r2SCAN gives LiSCN(111) surface [Pnma] (terminated by S (out of LiS), with LiN, S, C, C and LiN beneath, from the bulk band edges) an EA of 2.13 eV.
r²SCAN+U gives FeV$_2$O$_4$(101) surface [I4$_1$/a] (terminated by half a layer of V, with Fe beneath, from the bulk band edges) an EA of 2.58 eV.